Computed values

r²SCAN+rVV10 gives PbBi4S7 (space group Cm) a main component V_zz of the EFG tensor at Pb of 18.4 ×10²¹ V/m² and a η_Q(Pb) of 0.70.
r²SCAN predicts that CaMgAg2 (space group #166) has an unscreened plasma energy of the conduction electrons of 6.58 eV, a minimum unscreened plasma energy over polarizations of 5.29 eV, a first (lowest) plasmon energy of 8.58 eV, a plasmonic FOM (−Re ε/Im ε) at 633 nm of 1.5, a solar absorptance of an opaque sample of 19 % and a visible transmittance T_vis at a film thickness of 10 nm of 44 %.
r²SCAN+rVV10 predicts that FeTaTe2 (space group #14) has a net spin moment of 0.50 μ_B/atom.
r²SCAN predicts that CeRuB2 (space group #62) (remark: metallic, and in good metals electrons carry most of the heat) has a Pugh's ratio B/G of 2.08, a longitudinal wave speed c_L of 6.05 km/s, a S-wave velocity V_S of 3.28 km/s, an average sound velocity of 3.66 km/s, a θ_Debye of 465 K and a minimum phonon thermal conductivity of 1.3 W/m·K.
r²SCAN gives Zr3C2S (space group #194) a bulk elastic modulus of 187 GPa.
r²SCAN predicts that Na6GaAs3 (space group P-1) has a m_e* (7° from [100]) of 0.13 m0, an electron effective mass at 10° from the normal to the ac plane of 0.14 m0 and an electron m* at 2° relative to the a–b plane normal of 0.34 m0.
r²SCAN+rVV10 shifted to the HSE06 gap gives RbNa2MnS4 (space group #121) an ordinary index n_o at 589 nm (E ⊥ c) of 2.90 and a n_c(589 nm) of 2.89.
r²SCAN predicts that CaAu3Ga4 (space group #123) has a magnitude of C_Q(Ga) of 4.86 MHz and a highest zero-field quadrupole resonance frequency of the Ga nuclei of 2.79 MHz.